Relaxed structures from a DFT study of an O vacancy near the interface of orthorhombic HfO2(100) on amorphous SiO2

They can include metastable forms and reference structures, such as a clean host or a free molecule. Learned potentials proposed many of the starting structures, and made any amorphous part.

A periodic cell (Hf50O173Si37, charge +2), relaxed in r2SCAN:
260
Lattice="11.2608 0 0 0.0512 11.2991 0 0 0 25.829" pbc="T T T"
O 9.627 7.944 0.014
O 11.157 10.201 0.048
O 6.702 1.035 0.162
O 2.845 5.986 0.189
O 4.92 7.622 0.22
O 9.264 1.854 0.311
O 0.309 6.715 0.346
O 7.222 8.803 0.277
O 2.443 10.885 0.401
O 4.841 4.086 0.459
Hf 2.418 1.801 0.934
Hf 9.071 4.063 0.944
Hf 1.07 4.901 0.928
Hf 3.535 9.251 1.072
Hf 11.246 8.54 1.179
Hf 4.612 5.847 1.263
Hf 6.806 10.644 1.259
Hf 10.43 0.571 1.439
Hf 5.885 2.737 1.366
Hf 8.191 7.34 1.401
O 4.231 1.533 1.798
O 10.862 3.631 1.85
O 8.76 10.652 1.771
O 6.547 6.133 1.884
O 1.841 8.379 1.908
O 7.688 3.267 2.434
O 2.03 3.354 2.437
O 5.326 10.013 2.417
O 0.955 1.044 2.473
O 8.864 5.537 2.575
O 4.156 7.845 2.642
O 9.897 7.853 2.555
O 6.485 0.96 2.749
O 3.273 5.526 2.687
O 11.001 10.144 2.699
O 0.741 6.046 2.961
O 7.487 8.579 3.015
O 9.777 1.561 3.145
O 5.317 3.888 3.083
O 3.021 10.619 3.059
Hf 4.6 0.461 3.599
Hf 0.279 2.784 3.602
Hf 7.039 5.038 3.627
Hf 2.419 7.25 3.593
Hf 9.244 9.608 3.706
Hf 5.631 8.514 3.948
Hf 7.936 1.754 4.021
Hf 3.433 3.997 3.999
Hf 10.275 6.227 3.992
Hf 1.264 10.787 3.988
O 3.479 1.896 4.481
O 10.303 4.159 4.528
O 5.808 6.446 4.483
O 1.246 8.69 4.518
O 8.092 10.998 4.574
O 9.541 8.022 5.044
O 5.054 10.27 5.039
O 0.51 1.236 5.058
O 7.291 3.502 5.074
O 2.746 5.751 5.118
O 1.671 3.485 5.209
O 8.435 5.756 5.189
O 3.924 8.004 5.237
O 6.168 1.238 5.332
O 10.676 10.283 5.314
O 4.661 4.184 5.738
O 0.162 6.448 5.74
O 6.922 8.742 5.702
O 9.131 1.951 5.812
O 2.444 10.984 5.757
Hf 4.577 6.268 6.23
Hf 2.292 1.742 6.258
Hf 9.085 4.018 6.254
Hf 0.085 8.532 6.258
Hf 6.846 10.795 6.273
Hf 10.328 0.562 6.644
Hf 5.859 2.819 6.635
Hf 1.381 5.06 6.617
Hf 8.102 7.347 6.55
Hf 3.647 9.586 6.585
O 6.409 6.148 7.107
O 1.921 8.46 7.139
O 4.133 1.659 7.177
O 10.904 3.894 7.179
O 8.632 10.734 7.261
O 0.844 1.073 7.647
O 9.865 7.883 7.625
O 7.634 3.365 7.733
O 3.171 5.579 7.676
O 5.406 10.144 7.673
O 8.759 5.599 7.79
O 4.293 7.88 7.819
O 2.009 3.324 7.882
O 10.99 10.121 7.921
O 6.529 1.085 7.983
O 0.791 6.176 8.342
O 7.521 8.46 8.337
O 5.27 3.877 8.425
O 3.082 10.687 8.403
O 9.744 1.659 8.523
Hf 2.532 7.34 8.828
Hf 4.712 0.598 8.892
Hf 0.206 2.833 8.901
Hf 6.939 5.151 8.872
Hf 9.197 9.625 8.92
Hf 10.18 6.299 9.1
Hf 5.69 8.596 9.229
Hf 1.248 10.722 9.196
Hf 7.879 1.926 9.341
Hf 3.442 3.995 9.272
O 5.689 6.522 9.67
O 1.273 8.669 9.679
O 10.253 4.24 9.81
O 3.506 1.915 9.882
O 0.571 1.172 10.185
O 2.738 5.762 10.223
O 9.614 8.028 10.166
O 8.369 11.202 10.205
O 5.148 10.383 10.299
O 7.253 3.674 10.424
O 8.383 5.904 10.359
O 1.62 3.454 10.55
O 3.907 8.112 10.494
O 6.121 1.395 10.569
O 10.781 10.215 10.556
O 7.074 8.962 10.86
O 11.268 6.419 10.978
O 4.611 4.228 11.056
O 2.389 10.869 11.123
O 9.013 2.183 11.226
Hf 4.458 6.33 11.423
Hf 0.184 8.399 11.407
Hf 10.172 0.608 11.49
Hf 2.302 1.571 11.49
Hf 9.008 4.264 11.506
Hf 6.656 10.91 11.521
Hf 1.278 5.135 11.779
Hf 8.225 7.523 11.753
Hf 5.887 3.04 12.15
O 6.384 6.378 12.126
Hf 3.455 9.454 12.231
O 1.879 8.256 12.293
O 10.85 3.846 12.431
O 0.463 1.385 12.692
O 9.802 8.475 12.727
O 3.818 1.286 12.785
O 2.964 5.845 12.775
O 8.835 5.857 12.964
O 5.226 10.409 13.039
O 6.362 1.214 13.104
O 4.618 7.743 13.139
O 9.524 10.979 13.08
O 1.972 3.331 13.209
O 7.476 3.878 13.194
Si 0.374 2.837 13.416
O 7.277 8.36 13.406
Si 6.123 7.276 13.527
O 0.705 5.826 13.628
Si 4.964 0.589 13.74
O 4.647 3.609 13.66
Si 9.921 9.629 13.908
O 2.79 10.028 14.032
Si 7.862 5.208 14.14
Si 2.142 6.209 14.217
O 0.24 9.452 14.24
Si 3.215 3.653 14.385
O 6.557 6.112 14.599
O 11.07 2.773 14.868
Si 1.733 9.176 14.896
O 2.2 7.616 14.952
O 2.814 5.035 15.126
O 8.981 9.534 15.193
O 4.834 0.806 15.341
O 2.888 2.443 15.414
O 8.732 5.002 15.471
O 0.28 0.376 15.962
Si 10.981 1.854 16.197
Si 4.117 1.923 16.336
O 9.592 7.348 16.425
O 9.413 1.72 16.537
O 5.005 3.282 16.54
O 1.634 9.563 16.469
Si 9.408 5.776 16.747
Si 9.142 8.889 16.674
O 10.782 5.008 17.106
Si 0.497 10.513 17.099
O 0.535 2.63 17.347
O 7.44 3.202 17.306
O 10.362 9.709 17.366
O 7.732 9.013 17.484
O 3.68 1.426 17.815
Si 8.608 2.248 17.835
Si 5.983 3.683 17.773
O 8.569 5.654 18.099
Si 11.037 3.801 18.172
O 6.039 5.244 18.218
O 0.938 11.234 18.474
O 7.963 0.993 18.606
O 9.66 3.117 18.723
O 5.53 2.78 19.029
Si 7.029 8.876 18.967
Si 7.317 5.836 19.073
O 5.406 8.989 19.175
Si 4.232 1.861 19.308
O 0.689 4.27 19.382
O 7.318 7.383 19.485
O 1.226 6.867 19.688
Si 8.386 0.139 19.911
O 7.712 10 19.902
Si 0.297 10.908 19.93
O 10.018 11.289 19.919
O 4.695 0.54 20.089
O 0.445 9.323 20.084
O 3.268 2.667 20.352
O 7.486 4.996 20.436
Si 1.162 5.408 20.39
O 3.003 8.732 20.383
Si 1.479 8.208 20.566
Si 4.609 8.75 20.59
O 2.641 5.112 20.936
O 0.946 0.424 21.119
O 8.002 0.978 21.212
O 5.085 4.332 21.197
O 5.083 7.393 21.341
Si 3.567 3.896 21.408
Si 4.67 0.165 21.672
Si 6.578 4.597 21.712
O 0.171 5.471 21.673
O 5.018 9.89 21.671
O 1.046 7.902 22.104
O 3.246 0.448 22.322
O 7.198 3.261 22.347
Si 7.23 1.66 22.417
Si 1.672 0.642 22.527
O 5.747 1.031 22.508
O 6.477 5.773 22.825
Si 0.425 6.58 22.826
Si 5.416 6.997 22.875
O 3.375 3.641 23.006
O 1.376 2.112 23.144
O 4.059 6.642 23.669
O 10.321 6.725 23.672
O 6.127 8.211 23.714
O 1.243 10.857 23.652
O 8.078 1.342 23.771
O 1.574 6.165 23.873
Si 2.515 2.813 24.099
Si 2.786 6.913 24.655
O 3.318 1.703 24.945
O 2.611 8.442 25.166
Si 5.852 8.655 25.22
Si 1.146 11.037 25.234
Si 7.899 1.87 25.257
Si 10.121 6.39 25.253
O 1.879 3.539 25.471
O 10.62 4.731 25.5
O 7.406 3.371 25.627
O 5.184 10.076 25.63
O 0.59 1.204 25.774
O 8.583 5.843 25.811

A periodic cell (Hf50O173Si37, charge +1, net moment 1 μB), relaxed in r2SCAN:
260
Lattice="11.2608 0 0 0.0512 11.2991 0 0 0 25.829" pbc="T T T"
O 9.634 7.951 0.017
O 11.164 10.203 0.045
O 6.703 1.041 0.158
O 2.855 5.991 0.188
O 4.928 7.621 0.224
O 9.268 1.863 0.31
O 0.322 6.728 0.344
O 7.229 8.813 0.278
O 4.848 4.098 0.447
O 2.447 10.892 0.404
Hf 2.414 1.809 0.946
Hf 1.077 4.915 0.948
Hf 9.074 4.074 0.951
Hf 3.54 9.263 1.089
Hf 11.248 8.548 1.19
Hf 4.616 5.849 1.28
Hf 6.808 10.654 1.267
Hf 10.431 0.579 1.444
Hf 5.883 2.749 1.365
Hf 8.193 7.348 1.406
O 4.23 1.547 1.8
O 10.866 3.637 1.849
O 8.761 10.663 1.768
O 6.553 6.141 1.88
O 1.846 8.388 1.905
O 7.685 3.276 2.43
O 2.028 3.358 2.438
O 5.323 10.02 2.42
O 0.956 1.05 2.47
O 8.866 5.546 2.572
O 4.156 7.848 2.643
O 9.894 7.863 2.559
O 6.483 0.968 2.74
O 3.253 5.53 2.681
O 10.998 10.155 2.698
O 0.735 6.057 2.954
O 7.484 8.592 3.011
O 9.775 1.569 3.14
O 5.31 3.915 3.067
O 3.022 10.628 3.057
Hf 4.605 0.472 3.611
Hf 0.278 2.79 3.615
Hf 7.04 5.049 3.635
Hf 2.42 7.26 3.605
Hf 9.242 9.618 3.716
Hf 7.933 1.764 4.024
Hf 3.43 4.007 4.01
Hf 10.273 6.236 4.002
Hf 5.629 8.523 3.961
Hf 1.263 10.795 3.994
O 3.48 1.904 4.482
O 10.302 4.168 4.522
O 5.806 6.456 4.476
O 1.237 8.7 4.511
O 8.081 11.008 4.571
O 9.534 8.032 5.045
O 5.044 10.279 5.046
O 0.507 1.243 5.055
O 7.285 3.509 5.067
O 2.741 5.758 5.112
O 1.674 3.487 5.211
O 8.436 5.763 5.186
O 3.915 8.009 5.23
O 6.151 1.249 5.307
O 10.671 10.293 5.311
O 4.655 4.189 5.732
O 0.162 6.46 5.734
O 6.913 8.755 5.7
O 9.124 1.958 5.799
O 2.438 10.992 5.753
Hf 4.571 6.278 6.242
Hf 2.306 1.744 6.278
Hf 9.077 4.026 6.262
Hf 0.074 8.544 6.268
Hf 6.832 10.817 6.278
Hf 1.375 5.065 6.621
Hf 8.091 7.359 6.562
Hf 3.628 9.59 6.599
Hf 10.322 0.572 6.651
Hf 5.848 2.817 6.65
O 6.411 6.142 7.088
O 1.913 8.453 7.126
O 4.138 1.654 7.204
O 10.901 3.9 7.164
O 8.62 10.739 7.251
O 0.841 1.077 7.64
O 9.864 7.886 7.621
O 7.631 3.38 7.726
O 3.166 5.58 7.663
O 5.388 10.151 7.682
O 8.761 5.608 7.789
O 4.297 7.883 7.807
O 6.547 1.105 7.935
O 2.001 3.327 7.878
O 10.962 10.133 7.924
O 0.785 6.172 8.335
O 7.513 8.442 8.328
O 5.271 3.898 8.418
O 3.063 10.669 8.4
O 9.733 1.687 8.487
Hf 2.539 7.333 8.826
Hf 4.764 0.541 8.945
Hf 0.201 2.842 8.901
Hf 6.938 5.172 8.871
Hf 9.148 9.639 8.93
Hf 10.18 6.323 9.103
Hf 1.232 10.722 9.2
Hf 7.878 1.934 9.333
Hf 3.446 3.96 9.278
Hf 5.675 8.66 9.258
O 5.712 6.547 9.664
O 1.256 8.655 9.652
O 10.261 4.257 9.802
O 3.498 1.894 9.882
O 0.533 1.187 10.169
O 2.737 5.74 10.206
O 9.608 8.046 10.165
O 8.445 11.24 10.232
O 7.261 3.69 10.413
O 8.393 5.916 10.358
O 6.094 1.435 10.523
O 3.879 8.073 10.456
O 4.857 10.35 10.497
O 1.612 3.451 10.551
O 10.791 10.212 10.567
O 7.048 8.949 10.866
O 4.617 4.229 11.041
O 11.271 6.43 10.975
O 2.28 10.864 11.128
O 9.026 2.211 11.213
Hf 4.47 6.328 11.397
Hf 0.212 8.413 11.409
Hf 6.612 10.901 11.425
Hf 10.158 0.604 11.485
Hf 2.285 1.552 11.483
Hf 9.022 4.276 11.497
Hf 1.285 5.144 11.767
Hf 8.235 7.53 11.757
Hf 5.912 3.058 12.133
O 6.396 6.352 12.121
Hf 3.506 9.498 12.167
O 1.913 8.274 12.269
O 10.853 3.875 12.44
O 0.456 1.409 12.689
O 9.814 8.488 12.725
O 3.764 1.229 12.797
O 2.98 5.844 12.757
O 8.847 5.87 12.967
O 6.324 1.251 13.06
O 4.635 7.743 13.1
O 5.259 10.397 13.071
O 9.573 11.001 13.113
O 1.97 3.352 13.211
O 7.503 3.879 13.196
Si 0.376 2.854 13.41
O 7.296 8.326 13.421
Si 6.127 7.26 13.512
O 4.644 3.595 13.639
O 0.725 5.86 13.619
Si 4.962 0.579 13.722
Si 9.95 9.636 13.906
O 2.816 10.053 13.996
Si 7.872 5.215 14.133
Si 2.17 6.231 14.195
O 0.264 9.44 14.247
Si 3.218 3.666 14.367
O 6.552 6.096 14.596
O 11.081 2.792 14.871
O 2.247 7.633 14.939
Si 1.779 9.193 14.862
O 2.836 5.054 15.11
O 9.008 9.531 15.194
O 4.85 0.827 15.33
O 2.897 2.47 15.418
O 8.74 5.015 15.472
O 0.301 0.388 15.955
Si 11 1.864 16.19
Si 4.134 1.939 16.318
O 9.619 7.351 16.443
O 1.682 9.585 16.443
O 9.433 1.724 16.544
O 5.028 3.294 16.538
Si 9.422 5.779 16.745
Si 9.177 8.896 16.672
O 10.794 5.007 17.108
Si 0.538 10.518 17.079
O 7.461 3.207 17.317
O 0.551 2.632 17.351
O 10.404 9.711 17.36
O 7.77 9.027 17.493
O 3.696 1.445 17.805
Si 8.629 2.252 17.84
Si 6 3.689 17.772
O 8.587 5.653 18.102
Si 11.054 3.803 18.173
O 6.055 5.25 18.223
O 0.974 11.235 18.463
O 7.982 1 18.616
O 9.68 3.118 18.733
O 5.545 2.788 19.031
Si 7.06 8.885 18.968
Si 7.335 5.842 19.073
O 5.436 8.998 19.178
Si 4.243 1.871 19.298
O 0.706 4.278 19.383
O 7.342 7.39 19.485
O 1.252 6.872 19.689
O 9.997 -0.001 19.909
Si 8.415 0.144 19.915
O 7.742 10.004 19.913
Si 0.328 10.914 19.916
O 4.695 0.544 20.079
O 0.47 9.329 20.077
O 3.283 2.674 20.351
O 7.499 5.007 20.44
Si 1.18 5.414 20.392
O 3.027 8.738 20.386
Si 1.502 8.215 20.566
Si 4.635 8.758 20.591
O 2.658 5.116 20.941
O 0.974 0.425 21.112
O 8.037 0.979 21.221
O 5.1 4.331 21.208
O 5.108 7.403 21.344
Si 3.58 3.897 21.415
Si 4.683 0.177 21.663
Si 6.594 4.604 21.716
O 0.186 5.483 21.672
O 5.041 9.903 21.667
O 1.057 7.913 22.101
O 3.263 0.452 22.327
O 7.227 3.269 22.342
Si 7.252 1.668 22.416
Si 1.688 0.648 22.529
O 5.763 1.052 22.485
O 6.492 5.78 22.828
Si 0.439 6.591 22.829
Si 5.43 7.004 22.881
O 3.383 3.643 23.011
O 1.386 2.119 23.139
O 4.07 6.646 23.665
O 10.335 6.734 23.674
O 6.135 8.219 23.721
O 1.254 10.865 23.652
O 8.084 1.347 23.775
O 1.591 6.177 23.869
Si 2.518 2.821 24.109
Si 2.801 6.923 24.661
O 3.318 1.707 24.949
O 2.629 8.453 25.163
Si 5.856 8.66 25.229
Si 1.151 11.043 25.237
Si 7.902 1.878 25.262
Si 10.131 6.399 25.258
O 1.881 3.547 25.476
O 10.629 4.744 25.506
O 7.411 3.38 25.623
O 5.186 10.081 25.634
O 0.591 1.209 25.77
O 8.589 5.852 25.809

A periodic cell (Hf50O173Si37, charge +1, net moment 1 μB), relaxed in r2SCAN:
260
Lattice="11.2608 0 0 0.0512 11.2991 0 0 0 25.829" pbc="T T T"
O 9.627 7.966 -0.002
O 11.157 10.218 0.022
O 6.693 1.058 0.129
O 2.846 6.008 0.187
O 4.918 7.636 0.218
O 9.26 1.878 0.296
O 0.31 6.738 0.334
O 7.22 8.826 0.267
O 4.841 4.119 0.43
O 2.44 10.908 0.394
Hf 2.406 1.826 0.932
Hf 9.064 4.089 0.931
Hf 1.067 4.925 0.927
Hf 3.534 9.282 1.087
Hf 11.245 8.564 1.168
Hf 6.801 10.674 1.242
Hf 5.876 2.765 1.342
Hf 4.609 5.863 1.272
Hf 10.425 0.592 1.423
Hf 8.19 7.363 1.392
O 8.756 10.673 1.737
O 4.222 1.565 1.781
O 10.854 3.654 1.832
O 6.546 6.155 1.869
O 1.839 8.398 1.895
O 7.676 3.293 2.409
O 2.015 3.381 2.42
O 5.326 10.036 2.404
O 0.95 1.068 2.453
O 9.895 7.875 2.539
O 8.858 5.56 2.561
O 4.149 7.864 2.638
O 6.474 0.996 2.705
O 3.254 5.546 2.682
O 10.996 10.168 2.669
O 0.73 6.064 2.949
O 7.482 8.59 2.999
O 3.021 10.638 3.032
O 9.768 1.583 3.123
O 5.301 3.928 3.053
Hf 4.601 0.496 3.591
Hf 0.266 2.811 3.594
Hf 7.032 5.062 3.619
Hf 2.413 7.268 3.597
Hf 9.237 9.63 3.69
Hf 5.628 8.535 3.944
Hf 7.922 1.777 3.997
Hf 3.419 4.023 4.003
Hf 10.266 6.246 3.99
Hf 1.263 10.809 3.967
O 3.449 1.92 4.449
O 10.29 4.174 4.515
O 5.806 6.466 4.476
O 1.239 8.711 4.497
O 8.047 11.019 4.501
O 0.494 1.258 5.031
O 7.275 3.521 5.05
O 9.526 8.044 5.023
O 5.034 10.291 5.018
O 2.726 5.777 5.119
O 1.655 3.511 5.206
O 8.43 5.767 5.18
O 3.919 8.02 5.229
O 6.129 1.269 5.265
O 10.678 10.308 5.256
O 4.638 4.216 5.719
O 0.146 6.465 5.73
O 6.895 8.755 5.688
O 2.426 11.007 5.734
O 9.107 1.963 5.797
Hf 4.565 6.29 6.24
Hf 0.072 8.56 6.242
Hf 6.817 10.83 6.24
Hf 2.269 1.769 6.257
Hf 9.065 4.032 6.263
Hf 8.072 7.353 6.538
Hf 10.325 0.572 6.598
Hf 5.85 2.845 6.616
Hf 1.357 5.081 6.633
Hf 3.63 9.604 6.579
O 4.098 1.706 7.143
O 6.403 6.116 7.099
O 1.915 8.457 7.109
O 8.655 10.709 7.086
O 10.872 3.897 7.184
O 0.814 1.114 7.631
O 9.848 7.892 7.585
O 5.387 10.173 7.649
O 7.623 3.374 7.714
O 3.157 5.609 7.674
O 8.751 5.614 7.8
O 4.289 7.909 7.825
O 6.47 1.138 7.861
O 1.97 3.367 7.896
O 10.992 10.142 7.851
O 0.776 6.217 8.343
O 7.497 8.41 8.31
O 5.27 3.895 8.419
O 3.034 10.718 8.364
O 9.715 1.612 8.572
Hf 2.523 7.38 8.829
Hf 9.136 9.646 8.827
Hf 4.683 0.621 8.875
Hf 6.948 5.138 8.879
Hf 0.167 2.861 8.952
Hf 10.162 6.364 9.102
Hf 1.206 10.788 9.16
Hf 7.826 1.781 9.303
Hf 3.429 4.016 9.269
Hf 5.704 8.663 9.252
O 1.228 8.737 9.635
O 7.809 10.953 9.596
O 5.718 6.555 9.658
O 3.433 1.945 9.816
O 10.288 4.331 9.816
O 9.59 8.093 10.15
O 0.593 1.216 10.182
O 2.754 5.796 10.216
O 5.067 10.416 10.285
O 8.379 5.945 10.37
O 5.93 1.477 10.472
O 7.442 3.573 10.453
O 3.892 8.132 10.477
O 10.619 10.351 10.505
O 1.62 3.522 10.58
O 4.685 4.26 11.014
O 11.26 6.505 10.998
O 6.988 8.953 10.954
O 2.33 10.882 11.098
O 8.312 1.144 11.373
Hf 4.51 6.359 11.393
Hf 0.161 8.505 11.36
Hf 6.691 11.04 11.446
Hf 2.299 1.599 11.469
Hf 9.088 4.352 11.511
Hf 10.217 0.724 11.591
Hf 1.305 5.231 11.792
Hf 8.229 7.586 11.783
Hf 5.978 3.067 12.101
O 6.421 6.358 12.137
Hf 3.473 9.502 12.174
O 1.851 8.326 12.261
O 10.891 3.954 12.488
O 0.554 1.514 12.708
O 9.825 8.585 12.726
O 3.702 1.235 12.832
O 3.019 5.898 12.755
O 8.876 5.915 12.985
O 5.248 10.434 12.986
O 6.269 1.276 13.077
O 4.661 7.76 13.109
O 2.03 3.444 13.224
O 7.584 3.881 13.177
O 9.908 11.069 13.269
Si 0.45 2.945 13.447
Si 6.141 7.252 13.539
O 7.32 8.31 13.486
O 4.706 3.598 13.608
Si 4.912 0.582 13.716
O 0.796 5.889 13.682
Si 10.06 9.64 13.985
O 2.832 10.034 14.016
Si 7.906 5.22 14.136
Si 2.257 6.245 14.228
Si 3.296 3.686 14.362
O 0.309 9.276 14.423
O 6.562 6.063 14.6
O 11.139 2.815 14.895
Si 1.856 9.161 14.947
O 2.386 7.628 14.998
O 2.96 5.076 15.118
O 9.035 9.54 15.213
O 4.83 0.789 15.331
O 2.935 2.492 15.403
O 8.771 5.02 15.477
O 0.372 0.38 15.956
Si 11.054 1.852 16.189
Si 4.149 1.929 16.313
O 9.484 1.7 16.532
O 5.072 3.265 16.523
O 9.647 7.349 16.464
O 1.79 9.604 16.515
Si 9.22 8.899 16.686
Si 9.454 5.775 16.755
O 10.823 4.994 17.111
Si 0.598 10.519 17.096
O 7.499 3.185 17.302
O 0.591 2.62 17.363
O 10.467 9.701 17.358
O 7.817 9.04 17.515
O 3.701 1.451 17.801
Si 8.665 2.224 17.821
Si 6.039 3.667 17.76
O 8.624 5.639 18.115
Si 11.079 3.787 18.175
O 6.093 5.228 18.21
O 0.99 11.26 18.479
O 8.009 0.969 18.586
O 9.706 3.091 18.725
O 5.572 2.774 19.02
Si 7.08 8.883 18.974
Si 7.36 5.832 19.071
O 5.454 8.994 19.171
Si 4.258 1.874 19.29
O 0.715 4.267 19.394
O 7.355 7.382 19.477
O 1.247 6.87 19.679
Si 8.421 0.14 19.91
O 7.741 10.004 19.935
Si 0.336 10.92 19.922
O 10.052 11.283 19.92
O 4.699 0.544 20.071
O 0.487 9.335 20.074
O 3.3 2.686 20.339
O 7.517 5.009 20.446
Si 1.182 5.415 20.39
O 3.038 8.726 20.362
Si 1.511 8.213 20.553
Si 4.643 8.755 20.578
O 2.662 5.126 20.939
O 0.973 0.442 21.113
O 8.038 1.013 21.191
O 5.108 4.351 21.186
O 5.114 7.402 21.337
Si 3.592 3.909 21.402
Si 4.687 0.176 21.654
Si 6.597 4.614 21.714
O 0.189 5.486 21.67
O 5.034 9.9 21.658
O 1.073 7.913 22.091
O 3.27 0.466 22.317
O 7.212 3.275 22.349
Si 7.255 1.674 22.401
Si 1.696 0.664 22.523
O 5.775 1.04 22.477
O 6.489 5.785 22.83
Si 0.442 6.599 22.822
Si 5.427 7.01 22.877
O 3.402 3.652 23
O 1.396 2.137 23.128
O 1.26 10.88 23.641
O 4.064 6.659 23.661
O 10.334 6.751 23.66
O 6.13 8.227 23.714
O 8.095 1.352 23.757
O 1.587 6.184 23.869
Si 2.528 2.837 24.096
Si 2.795 6.937 24.658
O 3.321 1.722 24.94
Si 7.899 1.892 25.24
Si 10.123 6.413 25.242
O 2.617 8.467 25.157
Si 5.846 8.672 25.22
Si 1.148 11.058 25.224
O 1.881 3.564 25.459
O 10.62 4.755 25.486
O 7.406 3.394 25.599
O 5.177 10.094 25.619
O 0.586 1.225 25.753
O 8.582 5.867 25.793
